Calculated properties

Compound, Space group, Case, Functional, Remark, Result
Ga2In3P2Sb3, R3m, +0.5% uniaxial strain along [0001], PBEsol, -, strain-induced change in total energy 0.204 meV/atom; uniaxial stress σ (positive in tension) 0.456 GPa
tetradymite (Bi2STe2), R-3m, +3.6% shear strain between [11-20] and [0001], rVV10, -, strain-induced change in total energy 2.631 meV/atom; shearing stress (τ) 0.694 GPa
GeSi2Sn3, Imm2, "-1.5% biaxial strain in the (001) plane, other dimensions held", PBEsol, -, strain-induced change in total energy 5.452 meV/atom; mean in-plane stress (negative in compression) -2.197 GPa
Ga2SSeTe2Zn, P1, +1.6% biaxial strain in the (100) plane, r2SCAN, -, strain-induced change in total energy 3.102 meV/atom; mean in-plane stress (negative in compression) 1.135 GPa
kesterite Ag2SnTe4Zn, -, +1.5% biaxial strain in the (001) plane, SOGGA, -, strain-induced change in total energy 1.883 meV/atom; mean in-plane stress (negative in compression) 0.659 GPa
CuLaPdZn, R3m, -3.6% biaxial strain in the (11-20) plane, HSE06, doubtful, strain-induced change in total energy 21.87 meV/atom
CsIn2KO2, Cm, +3.6% shear strain between [001] and [010], optB88-vdW, -, strain-induced change in total energy 1.879 meV/atom; shearing stress (τ) 0.629 GPa
Ni5Sc, F-43m, "+1.6% biaxial strain in the (111) plane, other dimensions held", PET-OMAD-S (machine-learned potential), -, strain-induced change in total energy 7.558 meV/atom; mean in-plane stress (negative in compression) 6.090 GPa
Cu2FePd, P4mm, -1% uniaxial strain along [100], EAM (force field), -, strain-induced change in total energy 0.128 meV/atom; uniaxial stress σ (positive in tension) -0.331 GPa
MgCaO2, R-3m, -0.8% biaxial strain in the (0001) plane, r2SCAN, -, strain-induced change in total energy 1.398 meV/atom; mean in-plane stress (negative in compression) -2.471 GPa
PbSe4Sr3, P4/mmm, "+1% biaxial strain in the (001) plane, other dimensions held", r2SCAN, -, strain-induced change in total energy 2.287 meV/atom; mean in-plane stress (negative in compression) 1.163 GPa
C5Si4Ti, I-4, +2.4% biaxial strain in the (001) plane, revTPSS, -, strain-induced change in total energy 11.27 meV/atom; mean in-plane stress (negative in compression) 6.934 GPa
Ni2Ti, Cmcm, +1% uniaxial strain along [010], PBEsol, -, strain-induced change in total energy 0.572 meV/atom; uniaxial stress σ (positive in tension) 1.719 GPa
VIr2Zn, P4/mmm, +2% biaxial strain in the (001) plane, r2SCAN, doubtful, strain-induced change in total energy 10.09 meV/atom
rhombohedral perovskite KNbO3, -, +2% biaxial strain in the (0001) plane, r2SCAN, -, strain-induced change in total energy 8.806 meV/atom; mean in-plane stress (negative in compression) 5.188 GPa
Al2AsIn2PSb2, Fmm2, +1% uniaxial strain along [100], r2SCAN+D3(BJ), -, strain-induced change in total energy 0.746 meV/atom; uniaxial stress σ (positive in tension) 0.860 GPa